Calculated properties

Compound & Symmetry & System & Method & Remark & Result \\
\hline
BN & F-43m & Be migration by the vacancy mechanism, zinc-blende, on B's site, paired with a vacancy of B, charge -4 & DFT (r2SCAN) & The guest and the vacancy have formal charges of one sign, so they may repel, and be kept together only by the definition & three-dimensional migration energy 3.52 eV; highest transition state energy for dopant hopping 2.48 eV \\
Pd$_{2}$Ca$_{2}$Si(0 1 0) slab & Fdd2, orthorhombic & top layer half a layer of Ca, then Si & DFT (r2SCAN) & - & work function Φ 3.16 eV \\
K$_{2}$OHBr & P2$_{1}$/m, monoclinic & Ba incorporated on the K sublattice, Wyck. 2e, frac. coords [0.21, 0.25, 0.97] & hybrid DFT (HSE06) & - & charge-state transition level (+/0) referenced to the VBM 4.99 eV; charge-state transition level (+/0) under the CBM 0.18 eV \\
InScAg$_{2}$O$_{4}$ & P$\bar{3}$m1, trigonal & In vacancy & hybrid DFT (HSE06) & - & charge-state transition level (2-/3-) referenced to the VBM 1.23 eV; charge-state transition level (2-/3-) under the CBM 0.94 eV \\
UNi2As2 & P4/nmm & As and Ni on each other's sites, charge: 0 & DFT (r2SCAN) & - & antisite pair formation energy (nearby sites) 2.24 eV \\
MnSc2S4 & Fd-3m & (111) surface, ending in half a plane of Sc over Mn and 3 S & DFT (r2SCAN) & - & filled surface-state position with respect to the VB maximum 0.50 eV; direction-averaged surface stress (tensile positive) 0.0 N/m \\
Sr2NdTaO6 & P21/c & Li on Sr's site & DD-RSH-CAM & further charges may be stable; 4f levels left out & charge-state transition level (+/-) referenced to the VBM 1.84 eV; charge-state transition level (+/-) under the CBM 4.80 eV \\
Cu$_{2}$ZnSn$_{0.375}$Ge$_{0.625}$S$_{4}$ & I$\bar{4}$, tetragonal & random-alloy phase & DFT (r2SCAN) & - & mixing enthalpy ΔH$_{mix}$ 2.7 meV atom⁻¹; interaction parameter Ω 0.092 eV per shared site; theoretical density 4.48 g/cm3; departure of the cell volume from Vegard's law (positive if larger) 0.0 % \\